Simulation summary

[r2SCAN] Sr2InNbO6 [P21/c], (010) surface, 11.5 Å film: VBM depth below vacuum = 5.94 eV
[r²SCAN+SOC] Sc2Ag2SnS6 [C2/m], neutral sulfur on the silver site, 33-atom cell: calculated largest spacing between adjacent energy levels near the Fermi level = 0.816 eV, calculated energy gap between occupied and unoccupied states = 0.000 eV
[HSE06+D3(BJ)] SnPt3S4Se4 [P3m1], neutral tin on the platinum site (site 2 of 3), 36-atom cell, from the pure elements (remark: doubtful: it includes the strain energy of another functional's geometry): formation energy E_f = -0.17 eV
[LDA] In3TiSn2O6 [C2/m] (remark: doubtful: it includes the strain energy of another functional's geometry): E_f = -1.63 eV atom⁻¹